Simulation summary

formula & symmetry & theory & energy relative to the composition-weighted average of Hf2Ti2Al3 and Hf2Mn2Al3 in their P6/mmm forms [meV atom⁻¹] & νH & longitudinal sound speed in the polycrystalline material [km/s] & S-wave velocity of the polycrystalline material [km/s] & θD^el [K] \\
\hline
Al3MnTiHf2 & #183 & DFT (PBEsol) & -18.59 & 0.214 & 5.260 & 3.172 & 411.6 \\